Calculated properties

crystal  space group  functional  bulk modulus [GPa]
hexagonal CoFe3Nb2  P6_3/mmc, #194  DFT (PBEsol)  232
triclinic Ni8SrBa7F32  P1, #1  r²SCAN+U  65
tetragonal Al5Fe2Ti  I4/mmm, #139  DFT (r2SCAN)  124
orthorhombic CuTi3O  Cmcm, #63  DFT (PBEsol)  173
PdCd8Zn7Si16P32  I-4  DFT (r2SCAN)  88
orthorhombic FeMnZr  Amm2, #38  DFT (PBEsol)  181
orthorhombic Nb2BN  Cmcm, #63  DFT (PBEsol)  305
trigonal VTi2C3  P-3m1, #164  DFT (r2SCAN)  283
orthorhombic BiAg2O3  Pnn2, #34  r²SCAN+rVV10  111
rhombohedral Fe17Gd2C3  R-3m, #166  DFT (r2SCAN)  151
ScHf4N4  I4/m  DFT (r2SCAN)  222
orthorhombic SnGaGd2  Amm2, #38  DFT (r2SCAN)  69